DFT results

PBE run on In2Ga2Te2SeS, sheet finished: EA = 4.3 eV
PBE run on rhodium nickel arsenide RhNiAs (P4/nmm), (100) surface plane, slab thickness = 5.3 Å finished: work function φ = 4.9 eV
LDA run on W-Al compound WAl₅ (P6₃22), (101̄0) surface plane, slab thickness = 4.2 Å finished: work function φ = 4.7 eV
PET-MAD-S 1.6 (machine-learned potential) run on SnGe₂SeTe₂ (Cm), point defect Ga(Ge) (site 1 of 2), 1 out of 8 finished: energy of substitution = -0.3 eV